Simulation summary

formula, space group, system, functional, remark, result
amorphous Ga-Zn oxide (Ga:Zn = 1:2), -, "O atom (bonded to 2 Ga and 1 Zn; 3.06 Å from the defect) (the higher in shift of 2 such) at interstitial H (charge +1; as a hydroxyl; nearest metals Zn at 2.4 Å, Zn at 2.5 Å, Ga at 2.6 Å, Zn at 2.7 Å and Ga at 3.4 Å)", DFT-r2SCAN, "not checked against measurements; a learned potential made the glass; includes a lasting rearrangement of the glass; without the cell's charged background, about 0.2 eV higher per unit of positive charge; with the core hole its sign may differ", initial-state ΔBE(O 1s) vs. the O mean in the defect-free film 0.10 eV; change in the atom's initial-state O 1s binding energy on introducing the defect 0.07 eV
tantalum nitride, "P-62m, #189", "point defect W_Ta, energetically preferred site among the inequivalent ones", RPBE on r2SCAN geometries, not checked against measurements; may not be converged with the cell's size, dissolution energy of W with elemental bulk W and Ta as reference states 1.81 eV
bilayer of GaSe-type Ga2SSe (Se-Ga-Ga-S from the bottom) on PtSe2 sliding from AbC AbbA to AbC BccB stacking, -, "stacking listed bottom to top, anions in uppercase, layers strained to a common in-plane lattice constant", r2SCAN+rVV10, not checked against measurements, interlayer binding energy (in AbC BccB stacking) 16.65 meV/Å²; energy barrier to sliding out of AbC BccB stacking 16.90 meV per unit cell; sliding barrier per area (out of AbC BccB stacking) 1.445 meV/Å²; sliding barrier out of AbC AbbA stacking 12.28 meV per unit cell
"ZrO2, tetragonal, S.G. P42/nmc, cation sites 3.12% Ba and 3.12% Mo", -, "σ = 0, single SQS configuration, Zr30BaMoO64", r2SCAN+rVV10, -, cell volume per cation 34.27 Å3
"CH3NH2(a) → CH3(a) + NH2(a), RuAl(110), Al/Ru termination", -, -, rev-vdW-DF2, -, "C–N distance in the transition state, breaking bond 1.94 angstrom; ν‡ (magnitude of the imaginary frequency, fixed slab) 663 cm^-1; q_ads(TS), net Bader charge -0.34 e; zero-point vibrational energy correction to the forward reaction barrier -0.18 eV"
B4 zinc oxide, -, "point defect Br_i, at the global minimum of its migration energy profile", DFT-HSE06, a rival form or path lies close; not checked against measurements, "lowest principal value of the force dipole tensor at defect charge q = -1, Fermi level at the top of the valence band (positive when it dilates the crystal) 21.4 eV; intermediate principal component of the defect elastic dipole in charge state -1, Fermi energy at the valence-band maximum, positive for a defect that expands the host 21.8 eV; most positive principal value of the elastic dipole tensor for charge state -1, Fermi level pinned at the VBM (positive for an expansive defect) 25.0 eV"
HZO, "Cmmm, #65", point defect Ag_Zr, DFT-HSE06, -, "closest silver–oxygen distance, charge state +1 2.01 angstrom; Δr(Ag) from the lattice site, q = +1 0.00 angstrom; closest silver–oxygen distance, charge state 0 2.04 angstrom; Δr(Ag) from the lattice site, q = 0 0.00 angstrom; closest silver–oxygen distance, charge state -2 2.13 angstrom; Δr(Ag) from the lattice site, q = -2 0.00 angstrom"
amorphous In-Ga-Zn oxide (In:Ga:Zn = 1:4:1), -, "In atom (bonded to 6 O; 2.82 Å from the defect) at interstitial H (charge -1; as a hydroxyl; nearest metals Ga at 2.4 Å, Ga at 2.7 Å, In at 2.8 Å, In at 3.0 Å and Ga at 3.1 Å)", DFT-r2SCAN, "such values missed their lab check, which had only other elements; a learned potential made the glass; metals trap two of the electrons, and in HSE06 such forms are almost never as stable as charge +1", QCC C_Q for In-115 303 MHz; electric field gradient asymmetry parameter 0.34